[transition-state theory on rev-vdW-DF2//r2SCAN+rVV10 (no better than guessing on published processes)] adsorbate-free TiN(100) paired with non-crystalline SiO2 bearing 4.1 OH per square nanometre, initial uptake of ZrCl4 after the inhibitor butanethiol (100 Pa; a full layer wherever it stays), precursor partial pressure 10 Pa (remark: this method missed its lab check on sticking probabilities; first steps on ideal surfaces, not a film's selectivity; one patch of a glass that a learned potential made; the limits are for a further step that takes 1 s or no time; the slab has a lower form; this approach missed its lab check on selectivity; uptake on TiN(100) is rough): lower bound of log10 of the TiN(100)-to-SiO2 uptake-rate ratio at 150 °C = -39.0, lower bound of log10 of the TiN(100)-to-SiO2 uptake-rate ratio at 250 °C = -31.9, lower bound of log10 of the TiN(100)-to-SiO2 uptake-rate ratio at 350 °C = -26.8, log10(r_TiN(100)/r_SiO2) upper bound (150 °C) = -36.9, log10(r_TiN(100)/r_SiO2) upper bound (250 °C) = -30.3, log10(r_TiN(100)/r_SiO2) upper bound (350 °C) = -25.4